First-principles data

- rhombohedral Rb4DyU3S8 in R-3m, no. 166: r²SCAN+rVV10 local magnetic moment on Dy excluding 4f moments 0.04 μB, local magnetic moment on U excluding 4f moments 2.55 μB
- tetragonal Y2Sc2Si2O in I4/mmm, no. 139: DFT-r2SCAN C_abs/V of a small sphere in water (400–700 nm) 17 μm²/μm³, C_abs/V of a small sphere in water (700–1350 nm) 6.4 μm²/μm³
- orthorhombic MgFeF4 in Cmmm, no. 65: r²SCAN+U paramagnetic Curie–Weiss temperature 4.7 K
- Nb2MnRu in P4/mmm: DFT-r2SCAN magnetic moment 0.00 μB/atom
- orthorhombic LaNiSn2 in Cmcm, no. 63: DFT-r2SCAN calculated energy gap 0.00 eV
- rhombohedral Sc2RuGa3 in R-3m, no. 166: DFT-r2SCAN mean net atomic charge of Sc from Bader analysis 1.49 e, mean net atomic charge of Ru from Bader analysis -1.28 e, mean net atomic charge of Ga from Bader analysis -0.57 e
- orthorhombic Mg14CdZnO16 in Pmmm, no. 47: r²SCAN shifted to the HSE06 gap refractive index n (λ → ∞) 1.74, optical dielectric constant 3.03, n at 589 nm 1.76, long-wavelength Δn 0.010, double refraction for 589 nm light 0.011, Abbe number V_d 56
- double perovskite Sr2ErMoO6: r²SCAN+U total magnetic moment without the 4f contribution 1 μB per formula unit, μ₀M (excl. 4f moments) 0.085 T